ligand-transfer intermediate in the gas-phase reaction NbI5 + BCl3 → NbClI4 + BCl2I, singlet, with both the old and the new bonds
functional: ωB97X-D3(BJ)
separation of the boron and iodine atoms between which the reaction forms a bond: 2.34 Å
Mayer bond order for the boron–iodine bond established in the course of the reaction: 0.73

gas-phase ligand-exchange reaction Hf(CH3)Cl3 + Al(CH3)3 → Hf(CH3)2Cl2 + Al(CH3)2Cl
functional: collision-limit rate theory on ωB97M-V//ωB97X-D3(BJ)
remark: not checked against measurements; no saddle was found, and the real rate may be far lower
upper bound on log10(reaction probability per collision) at 100 °C (high-pressure limit): -2.4
upper bound on log10(reaction probability per collision) at 200 °C (high-pressure limit): -1.7
upper bound on log10(reaction probability per collision) at 300 °C (high-pressure limit): -1.3
upper bound on log10(reaction probability per collision) at 400 °C (high-pressure limit): -1.0

splitting of RuH2(PF3)4* into RuH2(PF3)3* + PF3* on the mixed aluminum/ruthenium-terminated RuAl(110) surface
functional: optB88-vdW//rev-vdW-DF2
remark: the same calculation in rev-vdW-DF2 missed its lab check; a pose with a barely broken bond is lower; only an estimate, as no saddle converged
forward barrier Ea,fwd, referenced to the adsorbed reactant: 0.31 eV

the reaction Rh(MeCp)(chd)* → Rh(chd)* + (MeCp)* on Rh(111) precovered with 7.6 CO per nm², 1.57 nm² cell, chd: 1,3-cyclohexadiene
functional: optB88-vdW//rev-vdW-DF2
remark: the same calculation in rev-vdW-DF2 missed its lab check on clean surfaces' barriers; the clean surface's value is doubtful; the saddle is mainly another motion than the bond's breaking
change in apparent activation energy relative to the clean surface, both measured from the gas phase: -0.74 eV

fragmentation of surface-bound Al(CH3CH(CH2)CH3)(Cp) into the adsorbates Al(Cp) and CH3CH(CH2)CH3 on IrAl(110) terminated by aluminum and iridium
functional: harmonic transition-state theory on rev-vdW-DF2
remark: this method missed its lab check on barriers; an adsorbate's ring lies on the surface, and has nearly left its metal; the barrier may be far too high, as the top wasn't joined to the reactant; no saddle, as the path falls straight to the products
log10 k_fwd (s⁻¹) at 200 °C: 0.3
log10 k_fwd (s⁻¹) at 300 °C: 2.7
log10 k_fwd (s⁻¹) at 400 °C: 4.3

amorphous indium gallium zinc oxide with an atomic ratio of In:Ga:Zn = 4:1:1, O atom (bonded to 2 In and 1 Ga at 1.83 to 2.19 Å), defect-free, quenched sample 7
functional: HSE06 on r2SCAN geometries
remark: such values missed their lab check; a learned potential made the glass
¹⁷O NMR quadrupolar coupling parameter C_Q: 4.02 MHz

amorphous Ga-Zn oxide (Ga:Zn = 2:1), H atom (neighbours Ga at 1.54 Å (which has 3 O), Zn at 2.16 Å (4 O); nearest O at 2.37 and 2.79 Å) at interstitial H (charge -1; as H on metal; nearest metals Ga at 1.5 Å, Zn at 2.2 Å, Ga at 2.7 Å, Ga at 3.2 Å and Zn at 3.7 Å)
functional: r²SCAN
remark: such values missed their lab check, which had only other elements; a learned potential made the glass; usually not the lowest form at this charge
NQCC C_Q for ²H: 0.080 MHz
η (EFG): 0.10

VN in P-6m2, hexagonal, vacancy-mediated cadmium diffusion, on N's site, paired with a vacancy of N
functional: RPBE on r2SCAN geometries
remark: not checked against measurements; a structure wasn't relaxed in its final electronic state; the host rearranges differently round the pair and the lone vacancy
solute–vacancy binding energy (positive = attractive): 1.04 eV

In-Zn-O in the amorphous phase (In:Zn at. ratio 1:5), Zn atom (bonded to 4 O; 3.84 Å from the defect) at interstitial H (charge -1; as a hydroxyl; nearest metals Zn at 2.4 Å, Zn at 2.6 Å, Zn at 2.7 Å, Zn at 2.9 Å and Zn at 3.0 Å)
functional: r²SCAN
remark: not checked against measurements; a learned potential made the glass; it may ionize in a larger cell; metals trap two of the electrons, and in HSE06 such forms are almost never as stable as charge +1; without the cell's charged background, about 0.2 eV higher per unit of positive charge; with the core hole its sign may differ
initial-state Zn 1s binding energy relative to the average for zinc in the defect-free film: -0.27 eV
initial-state contribution to the Zn 1s binding energy shift, referenced to the same atom with no defect present: -0.10 eV

AlNi2Lu2 in Immm, orthorhombic, averaged over orientations, single crystal with fully diffuse surfaces
functional: RPBE + a Boltzmann size-effect model
remark: not checked against measurements; its bulk resistivity comes from a calculation that missed its lab check
ρ(295 K) of a square wire, w = h = 5 nm: 61.6 μΩ-cm
ρ(295 K) of a square wire, w = h = 10 nm: 44.0 μΩ-cm
ρ(295 K) of a square wire, w = h = 20 nm: 35.2 μΩ-cm
ρ(295 K) of a square wire, w = h = 50 nm: 30.2 μΩ-cm

regular near-interface Hf-O bond for (100)-oriented orthorhombic Hf0.5Zr0.5O2 on amorphous Al2O3, 0.0 Å into the amorphous Al2O3 from interface 1, total charge 0, reaction: among the atoms of Hf-O + H2O, a step that breaks Al-O, Al-O, Al-O and O-H and forms Zr-O, Hf-O, Al-O, Al-O, Al-O and O-H
functional: HSE06 + transition-state theory with a kT/h prefactor
remark: one path at one site in one model; a more direct path may be much lower; more than one step, with one saddle converged; not checked against measurements
log10(k_forward [s⁻¹]), ZPE included, at 125 °C: -1.0
log10(k_forward [s⁻¹]), ZPE included, at 400 °C: 4.9
log10 of the backward rate constant in s⁻¹, including ZPE correction, at 125 °C: -0.8
log10 of the backward rate constant in s⁻¹, including ZPE correction, at 400 °C: 5.0

BN in F-43m, cubic, vanadium atom occupying a boron lattice site, charge +1, spin 1/2, about D2d symmetry, nucleus: B with 4 N at 1.54 to 1.57 Å, 2.62 Å from the atom with the most spin, mean of 4 alike
functional: r2SCAN on HSE06 geometries
remark: in a test radical the isotropic part was over 25% off the all-electron value
isotropic component of the boron-11 hyperfine interaction: 0.10 MHz
¹¹B anisotropic hyperfine constant b (A∥ = a + 2b): 1.24 MHz

a shorted capacitor of wurtzite Al0.67Sc0.33N (0001) between Ti-ended TiN(111) electrodes, 8 cation planes thick, ordered alloy with zigzag chains of the rarer cation, rock-salt TiN strained to fit the film, single domain, with Ga in place of all the outermost cations at its top interface
functional: r2SCAN+rVV10
remark: not checked against measurements; the electrode is strained by up to 5.6%; an interface reacted
energy difference between polarization states (up minus down): -1.41 J m-2

ZrSiO4 in I4_1/amd, tetragonal, oxygen–silicon divacancy, charge -3, spin 1/2, about Cs symmetry, nucleus: O with 1 Si at 1.62 Å and 2 Zr at 2.15 to 2.25 Å, 2.15 Å from the atom with the most spin
functional: DD-PBE0 on HSE06 geometries
¹⁷O hyperfine coupling (Axx + Ayy + Azz)/3: -33.9 MHz
anisotropic ¹⁷O hyperfine coupling constant b (A∥ = a + 2b): -1.63 MHz
eQV_zz/h at the ¹⁷O nucleus: -2.72 MHz
Voronoi spin population of the atom: 0.019 electrons

CH2C(C)CH2(a) → CH2CC(a) + CH2(a) at the Al-terminated Ni2Al3(10-11) surface
functional: r2SCAN+rVV10//rev-vdW-DF2
remark: the same calculation in rev-vdW-DF2 missed its lab check
forward barrier Ea,fwd, referenced to the adsorbed reactant: 1.65 eV

vacancy-compensated Er-doped Pca2₁ Hf0.5Zr0.5O2, Er on 6.25% of cation sites and vacancies on 1.56% of O sites, (001) film at -2% biaxial strain, one quasi-random Hf15Zr15Er2O63 cell, uniform polarization reversal with oxygen crossing the cation planes, through Pbcm
functional: r2SCAN+rVV10
remark: this method missed its lab check; real films switch at far lower fields
intrinsic coercive field from the maximum slope of the switching path, forward: 18.5 MV/cm
intrinsic coercive field from max. dE/dP along the path, backward switching: 17.5 MV/cm

4H-SiC in P6_3mc, hexagonal, rhodium atom occupying a silicon lattice site, 4H polytype, charge -1, spin 1, on the hexagonal site of Si, about Cs symmetry, nucleus: C with 3 Si at 1.83 to 1.84 Å and 1 Rh at 2.06 Å, 2.06 Å from the atom with the most spin
functional: HSE06
remark: the ground state is unsure
isotropic HFCC for ¹³C: 12.1 MHz
dipolar part of the ¹³C hyperfine interaction, (A∥ − A_iso)/2: 7.18 MHz
Voronoi spin population of the atom: 0.184 electrons
site-projected net spin of s character (PAW sphere): 0.006 electrons
p contribution to the site's PAW-sphere spin magnetisation: 0.082 electrons

Si(GeH3)(OH)F-GeH3 + HO2⁻ reaction in aqueous solution (Si–Ge bond oxidation, SiGe cluster model), 3 further explicit waters, etchant at 1 mol/L, multistep oxidation
functional: r2SCAN-D4/SMD//B3LYP-D4
remark: this method missed its lab check
G(product complex) − G(separated reactants) at 25 °C: -480.2 kJ/mol

Ga dangling bond with three N back-bonds plus an added H atom near the interface between Al2SiO5 and GaN(0001), 0.8 Å into the GaN from interface 1, the Ga face, (0001), of GaN against Al2SiO5
functional: HSE06
remark: one site in one model
net magnetic moment (spin only) in charge state 0: 0.00 Bohr magnetons

Ru in P6_3/mmc, hexagonal, ordered alloy with Re substituting for 1 of 16 Ru atoms, neutral Ru15Re cell of symmetry P-6m2
functional: r²SCAN
mean lattice parameter ⟨a⟩ (host-cell basis): 2.707 Å
c_avg (host-cell basis): 4.271 Å

C interstitial near the nitrided SiO2/4H-SiC interface on the polar (0001) and (000-1) faces, 2.2 Å into the amorphous SiO2 from interface 2, the C face, (000-1), of 4H-SiC against nitrided SiO2, bonded to 1 O + 1 Si at charge +2, bonded to 1 O + 2 Si at charge -2
functional: HSE06
remark: one site in one model; a metastable level; includes a wider rearrangement of the stack; this method missed its lab check
Franck–Condon level for +1 → 0 above the valence band top of 4H-SiC: 1.42 eV
relaxation energy after the vertical transition from charge +1 to 0: 0.98 eV
Franck–Condon level for 0 → +1 above the valence band top of 4H-SiC: -0.03 eV
relaxation energy after the vertical transition from charge 0 to +1: 0.47 eV
ΔQ = (Σ mi ΔR_i²)^½ between charge states +1 and 0: 1.5 amu^½ Å

reaction ZrCpCl2* + AlH3Cl* → ZrHCpCl2* + AlH2Cl* on Al-terminated D023-ZrAl3(110)
functional: r2SCAN+rVV10//rev-vdW-DF2
remark: the same calculation in rev-vdW-DF2 missed its lab check
activation energy relative to the separately adsorbed reactants: 1.07 eV

the gas-phase dissociative electron attachment e⁻ + CF3CHFCF3 → CF3CHFCF2⁻ (rearranged) + F, parent molecule: 1,1,1,2,3,3,3-heptafluoropropane
functional: CCSD(T)//ωB97X-D3(BJ)
remark: not checked against measurements
thermochemical reaction threshold ΔE(0 K): 2.40 eV

Co in Fm-3m, adsorbed atomic H on the (111) surface, unreconstructed, with the B step (close-packed, with a triangular microfacet), on the vicinal (332) surface with terraces 11.3 Å wide, one H per 7.3 Å of step, with H in the terrace's middle, in an fcc hollow, bonded to 3 Co of the terrace
functional: r2SCAN+rVV10 on rescaled PBEsol geometries
remark: not checked against measurements
relative energy ΔE with respect to the most favorable terrace site: 0.04 eV